Within harmonic transition-state theory on r²SCAN+rVV10//rev-vdW-DF2, the reaction Mo((CH3)3CN)2(N(CH3)2)2* → Mo(CH3C(CH2)(CH3)N)((CH3)3CN)(N(CH3)2)2* + H* on Mo(110) precovered with 9.1 O per nm² (periodic surface cell of 1.75 square nanometres) (remark: the same calculation in rev-vdW-DF2 missed its lab check on clean surfaces' barriers; may be too fast, as any rise to the separated fragments isn't counted) is found to have a log10 of the unblocked reaction probability per gas-surface encounter at 300 °C (no blocking by the layer) of 0.0.

TaBr4⁺ formation from gas-phase TaBr5 (e⁻ + TaBr5 → TaBr4⁺ + Br + 2e⁻) was studied in B2GP-PLYP-D3(BJ)//ωB97X-D3(BJ) (remark: not checked against measurements), where its thermodynamic threshold energy at 0 K equals 9.74 eV.

Within CCSD(T)//ωB97X-D3(BJ), dissociative electron attachment to gas-phase PHBr yielding H⁻ and PBr (remark: not checked against measurements) is found to have a thermodynamic threshold energy at 0 K of 2.30 eV.

A recoiling O atom in hafnia (monoclinic baddeleyite structure, axes a < b < c, β = 99°, bonded to 3 Hf, 192-atom cell at 0 K, kicked about 3° off the line of one of its bonds, away from that neighbour, 33° from pointing at a bonded neighbour, 112° from the c axis, on a line that passes 1.0 Å from the O atom 2.3 Å ahead, one trajectory after a recoil of 29.7 eV) was studied in HSE06 on r²SCAN geometries (remark: not checked against measurements), where its excess energy of the relaxed damaged cell over the undamaged cell equals 4.96 eV.

An In atom (with a share of the trapped electrons; neighbours O at 2.12, 2.15, 2.27 and 2.39 Å; nearest metal In at 2.96 Å; 1.67 Å from the defect) at an O vacancy (charge 0; the missing O was bonded to 2 In and 1 Ga; nearest metals In at 1.7 Å, In at 1.9 Å, Ga at 2.3 Å, In at 3.3 Å and In at 3.7 Å) in amorphous phase of In-Ga-Zn-O with 3:1:2 cation stoichiometry was studied in HSE06 ΔSCF on r²SCAN geometries (remark: not checked against measurements; a learned potential made the glass; it may ionize in a larger cell), where its ΔEB(In 3d) with respect to the pristine-film In average equals -0.71 eV.

Within binary-encounter-Bethe (BEB) theory on Hartree-Fock orbitals with an ωB97M-V threshold, gaseous Ta(NtBu)Br3 (name: tribromo(tert-butylimido)tantalum) (remark: not checked against measurements; Hartree-Fock's electronic state may differ from DFT's) is found to have a kiz (Maxwellian, Te = 2 eV) of 6.3e-16 m³/s, a kiz (Maxwellian, Te = 3 eV) of 5.4e-15 m³/s, a kiz (Maxwellian, Te = 5 eV) of 3.7e-14 m³/s and a kiz (Maxwellian, Te = 10 eV) of 1.9e-13 m³/s.

Within r²SCAN on HSE06 geometries, Mg on Si's site next to a vacancy of O in α-quartz SiO2 (P3221) (charge -1, spin 1/2, about C1 symmetry, nucleus: O with 2 Si at 1.62 Å, 1.62 Å from the atom with the most spin) (remark: in a test radical the isotropic part was over 25% off the all-electron value) is found to have an a_iso(¹⁷O) of -85.6 MHz and an A_dip(¹⁷O) (A∥ = A_iso + 2A_dip) of -6.97 MHz.

•Si≡(Ge,O,Si) dangling bond near the interface of the HfO2/SiO2/Si0.75Ge0.25(001) stack with the Si0.75Ge0.25 strained to Si (0.6 Å into the Si0.75Ge0.25 from interface 1, the upper (001) face of Si0.75Ge0.25 against SiO2, total charge 0, reaction: Si• + NH3 → Si-NH2 + H) was studied in RPBE (remark: one path at one site in one model; the bonds that change differ from those named; the released atom ends up bonded, not free; the products have a lower arrangement; not checked against measurements), where its final-state energy relative to the isolated neutral dangling bond and gas-phase NH3 equals 0.93 eV.

the reaction Mo(NH2)Cp2* → MoCp2(NH)* + H* on Mo/N-terminated β-Mo2N(001) was studied in harmonic transition-state theory on optB88-vdW//rev-vdW-DF2 (remark: the same calculation in rev-vdW-DF2 missed its lab check on barriers; the program warned about an electronic state), where its base-10 logarithm of the per-site reverse rate constant in s⁻¹ at 300 °C and unit coverages equals 1.9.

Within r²SCAN+rVV10, the reaction OH* + MeSO3H → O3SMe* + H2O (surface group's replacement) on hydroxylated ZrO2 (monoclinic) (-111), 4.5 bridging OH/nm^2 (1.33 nm² simulation cell) (remark: not checked against measurements; no saddle was found; the barrier from the intact adsorbed state is unknown; the product isn't quite the equation's) is found to have a forward barrier from the beginning of the reaction path of 0.00 eV and an overall energy barrier including desorption (largest rise from any state to a later one) of 0.22 eV.

Within r²SCAN, an In atom (neighbours O at 2.11, 2.14, 2.15 and 2.30 Å; nearest metal Ga at 2.97 Å; 1.7 Å from the defect) with the most spin in its sphere at an O vacancy (charge +1; the missing O was bonded to 2 In and 1 Ga; nearest metals In at 1.7 Å, In at 2.1 Å, Ga at 2.1 Å, Ga at 3.2 Å and Zn at 3.4 Å) in amorphous phase of In-Ga-Zn-O with 2:1:2 cation stoichiometry (remark: a learned potential made the glass; it may ionize in a larger cell; this form is never the stable one in HSE06) is found to have a l = 0 component of the spin population in the atom's PAW augmentation sphere of 0.080 electrons, an on-site p spin magnetisation within the PAW radius of 0.057 electrons and an atomic d spin population ρd within the PAW radius of 0.009 electrons.

Within r²SCAN+rVV10//rev-vdW-DF2, SiH2OH adspecies on the Si termination of tetragonal MoSi2(112) (remark: the same calculation in rev-vdW-DF2 missed its lab check) is found to have a ΔE_form with H2O, SiH4 and H2 gases as the energy reference of -1.79 eV.